DFT results

loss of the cyclic CCHCHCHCHCH ligand from adsorbed Ru(cyclo-CCHCHCHCHCH) to the Ru(0001) surface, leaving Ru* | r2SCAN+rVV10//rev-vdW-DF2 (remark: the same calculation in rev-vdW-DF2 missed its lab check) | activation energy from the adsorbed reactant 0.43 eV
elementary step COH* + * → CO* + H* on Mo(321) | rev-vdW-DF2 (remark: this method missed its lab check) | activation energy from the adsorbed reactant 0.48 eV